* Mn3Ga (Fm-3m): PET-OMat-S (machine-learned potential) atomic volume 12.1 Å³/atom